Task: estimate the SOGGA result for CuIrSiS$_{4}$ (#74).
Answer: formation energy -0.63 eV per atom

Task: estimate the WC result for PtNi$_{4}$ (#87).
Answer: density of states within about 0.2 eV of the Fermi level 1.510 states/eV per atom, spin polarisation near the Fermi level -73.44 % and largest spin moment on one atom 0.678 μB

Q: What does DFT-PBEsol give for CaMg$_{3}$Se$_{4}$ (#8) (-1.2% uniaxial strain along [010])?
A: The lowest optical phonon at the zone centre (negative if imaginary) is 35.94 cm⁻¹, the mean electronic relative permittivity is 4.637 and the long-wavelength refractive index (mean over directions) is 2.153.

Task: estimate the PET-OMAD-S (machine-learned potential) result for Mg$_{3}$Hf$_{2}$TiIr$_{3}$Ga$_{3}$ (#44) (+1.2% biaxial strain in the (001) plane).
Answer: volume 15.8 Å³ per atom

Q: What does PBEsol+D3(BJ) give for Zn3NCl2I (Pm)?
A: The electron effective mass is 0.24 electron masses.

Task: estimate the DFT-r2SCAN result for Mg$_{2}$GaSi (#38) (-0.75% uniaxial strain along [100]) (remark: without LO-TO splitting).
Answer: highest zone-center phonon 348 cm⁻¹

Q: What does vdW-DF2 give for Ba2NF (R-3m) (+0.8% biaxial strain in the (0001) plane)?
A: The calculated smallest direct gap is 1.008 eV.

Task: estimate the optB88-vdW result for Rb4KH5 (R-3m).
Answer: volume 24.0 Å³ per atom